Computed values

monoclinic HfO$_{2}$, Si$_\text{Hf}$–N$_\text{O}$ pair, charge 0, spin 1/2, on the O site with 4 Hf at a mean 2.20 Å, about C1 symmetry, nucleus: O with 3 Hf at 2.04 to 2.12 Å, 3.16 Å from the atom with the most spin; hybrid DFT (HSE06) (remark: this charge is never the stable one); principal component of A(¹⁷O) with the smallest absolute value -0.54 MHz; principal component of A(¹⁷O) with the second-largest magnitude -0.59 MHz; largest-magnitude principal value of the ¹⁷O hyperfine tensor -7.50 MHz; core contribution to the ¹⁷O Fermi contact term 1.72 MHz
alpha-Al$_{2}$O$_{3}$ in R$\bar{3}$c, C$_\text{Al}$ defect, charge +3, spin 1, about C1 symmetry, nucleus: O with 3 Al at 1.88 to 2.00 Å, with the most spin, mean of 2 alike; hybrid DFT (HSE06); principal component of A(¹⁷O) with the smallest absolute value 31.6 MHz; principal component of A(¹⁷O) with the second-largest magnitude 33.0 MHz; largest-magnitude principal value of the ¹⁷O hyperfine tensor -142 MHz; core contribution to the ¹⁷O Fermi contact term 49.3 MHz
InGaZnO$_{4}$ in P2/m, Cr$_\text{Ga}$ defect, Ga and Zn ordered in rows, charge +2, spin 1/2, about Cs symmetry, nucleus: O with 1 Cr at 1.63 Å and 2 Zn at 2.16 Å, 1.63 Å from the atom with the most spin; hybrid DFT (HSE06); principal component of A(¹⁷O) with the smallest absolute value -1.92 MHz; principal component of A(¹⁷O) with the second-largest magnitude 3.97 MHz; largest-magnitude principal value of the ¹⁷O hyperfine tensor 21.8 MHz; core contribution to the ¹⁷O Fermi contact term -16.1 MHz
ZnO, Sn$_\text{Zn}$ defect, charge +1, spin 1/2, about C3v symmetry, nucleus: O with 4 Zn at 1.96 to 1.99 Å, 3.79 Å from the atom with the most spin, mean of 9 alike; hybrid DFT (HSE06) (remark: probably depends on the cell's size); principal component of A(¹⁷O) with the smallest absolute value -17.7 MHz; principal component of A(¹⁷O) with the second-largest magnitude -17.8 MHz; largest-magnitude principal value of the ¹⁷O hyperfine tensor -20.2 MHz; core contribution to the ¹⁷O Fermi contact term 0.12 MHz
alpha-quartz SiO$_{2}$ in P3$_{2}$21, V$_\text{O}$–Sn$_\text{Si}$ pair, charge -1, spin 1/2, about C1 symmetry, nucleus: O with 2 Si at 1.61 to 1.63 Å, 3.76 Å from the atom with the most spin; hybrid DFT (HSE06); principal component of A(¹⁷O) with the smallest absolute value -45.4 MHz; principal component of A(¹⁷O) with the second-largest magnitude -46.4 MHz; largest-magnitude principal value of the ¹⁷O hyperfine tensor -72.0 MHz; core contribution to the ¹⁷O Fermi contact term 6.01 MHz
monoclinic ZrO$_{2}$, N$_\text{i}$ defect, charge -2, spin 1/2, about C1 symmetry, nucleus: O with 3 Zr at 2.05 to 2.19 Å and 1 N at 2.20 Å, 2.2 Å from the atom with the most spin; hybrid DFT (HSE06) (remark: this charge is never the stable one); principal component of A(¹⁷O) with the smallest absolute value -15.2 MHz; principal component of A(¹⁷O) with the second-largest magnitude -15.6 MHz; largest-magnitude principal value of the ¹⁷O hyperfine tensor -103 MHz; core contribution to the ¹⁷O Fermi contact term 25.2 MHz
4H-SiC, O$_\text{C}$–O$_\text{C}$ pair, 4H polytype, charge +1, spin 1/2, on the hexagonal site of C and the hexagonal site of C, about C1 symmetry, nucleus: O with 2 Si at 1.68 to 1.71 Å, part of the defect, 2.32 Å from the atom with the most spin; hybrid DFT (HSE06) (remark: this charge is never the stable one); principal component of A(¹⁷O) with the smallest absolute value -67.8 MHz; principal component of A(¹⁷O) with the second-largest magnitude -68.8 MHz; largest-magnitude principal value of the ¹⁷O hyperfine tensor -97.0 MHz; core contribution to the ¹⁷O Fermi contact term 6.00 MHz
rutile TiO2 in P42/mnm, Al on Ti's site next to a vacancy of O, charge +2, spin 1/2, about C1 symmetry, nucleus: O with 2 Ti at 1.86 to 2.12 Å and 1 Al at 1.89 Å, 2.58 Å from the atom with the most spin; hybrid DFT (HSE06); principal component of A(¹⁷O) with the smallest absolute value -2.98 MHz; principal component of A(¹⁷O) with the second-largest magnitude -3.09 MHz; largest-magnitude principal value of the ¹⁷O hyperfine tensor -19.1 MHz; core contribution to the ¹⁷O Fermi contact term 4.22 MHz
c-In$_{2}$O$_{3}$, Co$_\text{In}$ defect, charge +1, spin 1/2, on the In site with 6 O at a mean 2.18 Å, about S6 symmetry, nucleus: O with 4 In at 2.12 to 2.24 Å, 4.06 Å from the atom with the most spin, mean of 6 alike; hybrid DFT (HSE06); principal component of A(¹⁷O) with the smallest absolute value -0.61 MHz; principal component of A(¹⁷O) with the second-largest magnitude -0.78 MHz; largest-magnitude principal value of the ¹⁷O hyperfine tensor -2.14 MHz; core contribution to the ¹⁷O Fermi contact term 0.12 MHz
HfZrO4 in Pc, interstitial O next to interstitial O, polar orthorhombic phase, Hf and Zr in alternate (001) planes, charge -1, spin 1/2, about C1 symmetry, nucleus: O with 1 O at 1.43 Å, 1 Hf at 2.09 Å and 2 Zr at 2.14 to 2.82 Å, part of the defect, 2.75 Å from the atom with the most spin; hybrid DFT (HSE06) (remark: this charge is never the stable one); principal component of A(¹⁷O) with the smallest absolute value 0.28 MHz; principal component of A(¹⁷O) with the second-largest magnitude 0.93 MHz; largest-magnitude principal value of the ¹⁷O hyperfine tensor 1.16 MHz; core contribution to the ¹⁷O Fermi contact term -0.08 MHz
A-La$_{2}$O$_{3}$, F$_\text{O}$ defect, charge 0, spin 1/2, on the O site with 6 La at a mean 2.73 Å, about C3v symmetry, nucleus: O with 4 La at 2.32 to 2.38 Å, 2.37 Å from the atom with the most spin, mean of 3 alike; hybrid DFT (HSE06) (remark: this charge is never the stable one; the defect's images may have set the spin's place); principal component of A(¹⁷O) with the smallest absolute value 2.05 MHz; principal component of A(¹⁷O) with the second-largest magnitude 2.21 MHz; largest-magnitude principal value of the ¹⁷O hyperfine tensor -7.59 MHz; core contribution to the ¹⁷O Fermi contact term 2.10 MHz
sinoite (Si$_{2}$N$_{2}$O), H$_\text{i}$–O$_\text{N}$ pair, charge +1, spin 1/2, about C1 symmetry, nucleus: O with 2 Si at 1.60 to 1.65 Å, 2.34 Å from the atom with the most spin; hybrid DFT (HSE06) (remark: this charge is never the stable one); principal component of A(¹⁷O) with the smallest absolute value -21.3 MHz; principal component of A(¹⁷O) with the second-largest magnitude -21.4 MHz; largest-magnitude principal value of the ¹⁷O hyperfine tensor -36.9 MHz; core contribution to the ¹⁷O Fermi contact term 3.58 MHz